First-principles data

Formula	Case	Method	Remark	Average Bader charge of surface NH3 bonded to 1 cation [e]
substrate-free HfO2 film with a thickness of 6 cation layers, cut parallel to the (100) plane of the polar Pca21 crystal	polarization along c, NH3 adsorbed on both sides, 2 per side per 25 Å² surface cell	r2SCAN+rVV10	not checked against measurements; it may have no barrier to the lower form; only metastable	0.02